DFT results

## AlN (P63mc), ordered alloy with As on 1 of 8 N sites, wurtzite structure, neutral Al8N7As cell of symmetry P3m1
DFT-r2SCAN results
remark: good to about 1 Å³
volume change per As atom relative to the pure host: 18.8 Å3